Simulation summary

formula & system & theory & remark & Bader atomic charge Q of the attacked selenium centre [e] & partial charge (Bader) on the leaving Se [e] & Bader charge on the attacking H atom of the molecule [e] & Bader charge of the transferred hydrogen [e] \\
\hline
As$_2$Se$_3$ in non-crystalline form & reaction Se-Se + H2 → Se-H + H-Se of one molecule with one Se-Se bond, at one 2.36 Å bond picked as typical, with the attacked Se bonded to 1 Se and 1 As, and the leaving Se to 1 Se and 1 As at an angle of 108° to the bond, with the molecule beside it, before it reacts & r2SCAN+rVV10 & a learned potential made the glass & -0.20 & -0.16 & 0.01 & -0.06 \\